Crystal & System & Functional & Remark & Quadrupole coupling C_Q of ²H [MHz] & Field-gradient asymmetry η \\
\hline
non-crystalline Ga-Zn oxide of metal composition Ga:Zn = 1:1 & H atom (neighbours Ga at 1.60 Å (which has 3 O), Zn at 1.73 Å (3 O); nearest O at 2.68 and 2.75 Å) at an O vacancy holding one H (charge +1; as H on metal; the missing O was bonded to 2 Ga and 1 Zn; nearest metals Ga at 1.6 Å, Ga at 2.0 Å, Zn at 2.5 Å, Zn at 3.1 Å and Zn at 3.3 Å) & r2SCAN & such values missed their lab check, which had only other elements; a learned potential made the glass & 0.079 & 0.33 \\
amorphous Ga-Zn oxide (Ga:Zn = 2:1) & H atom (neighbours Ga at 1.61 Å (which has 4 O), Zn at 2.11 Å (4 O); nearest O at 2.38 and 2.47 Å) at interstitial H (charge -1; as H on metal; nearest metals Ga at 1.6 Å, Zn at 2.1 Å, Ga at 2.3 Å, Ga at 2.9 Å and Ga at 3.1 Å) & HSE06 on r2SCAN geometries & such values missed their lab check, which had only other elements; a learned potential made the glass; usually not the lowest form at this charge; includes a lasting rearrangement of the glass & 0.065 & 0.25 \\
amorphous oxide with a metal composition of In:Ga:Zn = 2:1:3 & H atom (neighbours In at 1.90 Å (which has 5 O), In at 2.00 Å (5 O); nearest O at 2.71 and 2.72 Å) at an O vacancy holding one H (charge -1; as H on metal; the missing O was bonded to 2 In and 2 Zn; nearest metals In at 2.2 Å, In at 2.3 Å, Zn at 2.4 Å, Ga at 2.9 Å and Zn at 3.0 Å) & LAK on r2SCAN geometries & such values missed their lab check, which had only other elements; a learned potential made the glass; it may ionize in a larger cell; metals trap two of the electrons, and in HSE06 such forms are almost never as stable as charge +1 & 0.036 & 0.69 \\
non-crystalline In-Ga oxide of metal composition In:Ga = 3:1 & H atom (neighbours Ga at 1.81 Å (which has 4 O), In at 1.96 Å (5 O), In at 2.23 Å (5 O); nearest O at 2.44 and 2.49 Å) at an O vacancy holding one H (charge +1; as H on metal; the missing O was bonded to 3 In and 1 Ga; nearest metals Ga at 2.0 Å, In at 2.1 Å, In at 2.2 Å, In at 2.4 Å and In at 3.6 Å) & r2SCAN & such values missed their lab check, which had only other elements; a learned potential made the glass & -0.028 & 0.89 \\
non-crystalline In-Zn oxide of metal composition In:Zn = 1:2 & H atom (neighbours Zn at 1.67 Å (which has 3 O), In at 2.04 Å (5 O); nearest O at 2.61 and 2.73 Å) at an O vacancy holding one H (charge -1; as H on metal; the missing O was bonded to 3 In and 1 Zn; nearest metals In at 2.2 Å, In at 2.2 Å, Zn at 2.3 Å, In at 2.3 Å and In at 3.1 Å) & LAK on r2SCAN geometries & such values missed their lab check, which had only other elements; a learned potential made the glass; it may ionize in a larger cell; metals trap two of the electrons, and in HSE06 such forms are almost never as stable as charge +1 & 0.062 & 0.17 \\
amorphous In-Zn oxide (In:Zn = 2:1) & H atom (of a hydroxyl; nearest O at 0.992 and 1.73 Å; its O has In at 2.13 Å (which has 6 O), In at 2.16 Å (6 O)) at interstitial H (charge +1; as a hydroxyl; nearest metals In at 2.6 Å, In at 2.7 Å, In at 3.0 Å, In at 3.1 Å and In at 3.1 Å) & LAK on r2SCAN geometries & such values missed their lab check, which had only other elements; a learned potential made the glass; includes a lasting rearrangement of the glass & 0.213 & 0.06 \\
amorphous oxide with a metal composition of In:Ga:Zn = 5:1:3 & H atom (neighbours In at 1.77 Å (which has 4 O), In at 2.00 Å (5 O); nearest O at 2.24 and 2.40 Å) at interstitial H (charge -1; as H on metal; nearest metals In at 1.8 Å, In at 2.0 Å, Zn at 2.5 Å, Zn at 2.7 Å and In at 2.9 Å) & LAK on r2SCAN geometries & such values missed their lab check, which had only other elements; a learned potential made the glass; usually not the lowest form at this charge & 0.058 & 0.30 \\
amorphous oxide with a metal composition of In:Ga:Zn = 10:1:1 & H atom (of a hydroxyl; nearest O at 0.966 and 2.52 Å; its O has In at 2.14 Å (which has 5 O), In at 2.17 Å (6 O)) at interstitial H (charge +1; as a hydroxyl; nearest metals In at 2.8 Å, Zn at 2.8 Å, In at 2.9 Å, Ga at 3.4 Å and In at 3.7 Å) & r2SCAN & such values missed their lab check, which had only other elements; a learned potential made the glass; includes a lasting rearrangement of the glass & 0.300 & 0.07 \\